First-principles data

With r2SCAN+rVV10, we obtain for SrCa7O8 [Fm-3m] an E_form of -3.2 eV atom⁻¹.

With r2SCAN, we obtain for Ag₄O(SeO₄) [#82] an E_form of -0.4 eV atom⁻¹.

Calculations on CsOs₂P₂ [#139] with r2SCAN+rVV10 yield an E_form of -0.4 eV atom⁻¹.

Calculations on Zr₃Co₃SnBi₂ [#119] with r2SCAN yield an E_form of -0.4 eV atom⁻¹.

With r2SCAN, we obtain for Ce₂ThO₆ [#164] an E_form of -3.9 eV atom⁻¹.

With r2SCAN+rVV10, we obtain for SrCu₂Si [#194] an E_form of -0.3 eV atom⁻¹.

Calculations on RbLiSe [#129] with r2SCAN+rVV10 yield an E_form of -1.4 eV atom⁻¹.

With r2SCAN, we obtain for RuPtP [#62] an E_form of -0.6 eV atom⁻¹.